YCoAl2 [Cmcm] by DFT (r2SCAN) => phonon-limited resistivity at 300 K along the most conductive direction (r2SCAN) 26.07 μΩ·cm, resistivity ratio of the least conductive to the most conductive direction at the r2SCAN level 2.58, r2SCAN electron-phonon resistivity at 77 K in the Ziman approximation 4.93 μΩ·cm, temperature coefficient of the phonon-limited resistivity at 300 K in r2SCAN 0.375 % per K, Drude relaxation time at 300 K (r2SCAN) 9.9 fs, Drude plasma frequency calculated with r2SCAN 3.69 eV
HfVB4 [P6/mmm] by DFT (r2SCAN) => phonon-limited resistivity at 300 K along the most conductive direction (r2SCAN) 7.95 μΩ·cm, resistivity ratio of the least conductive to the most conductive direction at the r2SCAN level 1.46, r2SCAN electron-phonon resistivity at 77 K in the Ziman approximation 0.56 μΩ·cm, temperature coefficient of the phonon-limited resistivity at 300 K in r2SCAN 0.482 % per K, Drude relaxation time at 300 K (r2SCAN) 16.3 fs, Drude plasma frequency calculated with r2SCAN 5.82 eV
InPb3Bi [P21/m] by DFT (r2SCAN) => phonon-limited resistivity at 300 K along the most conductive direction (r2SCAN) 72.67 μΩ·cm, resistivity ratio of the least conductive to the most conductive direction at the r2SCAN level 1.22, r2SCAN electron-phonon resistivity at 77 K in the Ziman approximation 19.77 μΩ·cm, temperature coefficient of the phonon-limited resistivity at 300 K in r2SCAN 0.335 % per K, Drude relaxation time at 300 K (r2SCAN) 2.0 fs, Drude plasma frequency calculated with r2SCAN 5.54 eV
NbGeSb [P4/nmm] by DFT (r2SCAN) => phonon-limited resistivity at 300 K along the most conductive direction (r2SCAN) 32.74 μΩ·cm, resistivity ratio of the least conductive to the most conductive direction at the r2SCAN level 1.63, r2SCAN electron-phonon resistivity at 77 K in the Ziman approximation 5.00 μΩ·cm, temperature coefficient of the phonon-limited resistivity at 300 K in r2SCAN 0.372 % per K, Drude relaxation time at 300 K (r2SCAN) 27.5 fs, Drude plasma frequency calculated with r2SCAN 2.18 eV
LaCu₃Al₂ [Cmmm] by DFT (r2SCAN) => phonon-limited resistivity at 300 K along the most conductive direction (r2SCAN) 13.89 μΩ·cm, resistivity ratio of the least conductive to the most conductive direction at the r2SCAN level 1.36, r2SCAN electron-phonon resistivity at 77 K in the Ziman approximation 2.42 μΩ·cm, temperature coefficient of the phonon-limited resistivity at 300 K in r2SCAN 0.368 % per K, Drude relaxation time at 300 K (r2SCAN) 12.3 fs, Drude plasma frequency calculated with r2SCAN 4.99 eV
Ta₄CN [C2/m] by DFT (r2SCAN) => phonon-limited resistivity at 300 K along the most conductive direction (r2SCAN) 13.82 μΩ·cm, resistivity ratio of the least conductive to the most conductive direction at the r2SCAN level 1.39, r2SCAN electron-phonon resistivity at 77 K in the Ziman approximation 2.31 μΩ·cm, temperature coefficient of the phonon-limited resistivity at 300 K in r2SCAN 0.398 % per K, Drude relaxation time at 300 K (r2SCAN) 9.5 fs, Drude plasma frequency calculated with r2SCAN 5.57 eV
Ca₂Pd₄Al₃ [Cmce] by DFT (r2SCAN) => phonon-limited resistivity at 300 K along the most conductive direction (r2SCAN) 24.24 μΩ·cm, resistivity ratio of the least conductive to the most conductive direction at the r2SCAN level 1.42, r2SCAN electron-phonon resistivity at 77 K in the Ziman approximation 4.78 μΩ·cm, temperature coefficient of the phonon-limited resistivity at 300 K in r2SCAN 0.361 % per K, Drude relaxation time at 300 K (r2SCAN) 12.2 fs, Drude plasma frequency calculated with r2SCAN 3.79 eV
RuIr₂ [Immm] by DFT (r2SCAN) => phonon-limited resistivity at 300 K along the most conductive direction (r2SCAN) 6.62 μΩ·cm, resistivity ratio of the least conductive to the most conductive direction at the r2SCAN level 1.13, r2SCAN electron-phonon resistivity at 77 K in the Ziman approximation 0.94 μΩ·cm, temperature coefficient of the phonon-limited resistivity at 300 K in r2SCAN 0.368 % per K, Drude relaxation time at 300 K (r2SCAN) 8.0 fs, Drude plasma frequency calculated with r2SCAN 9.24 eV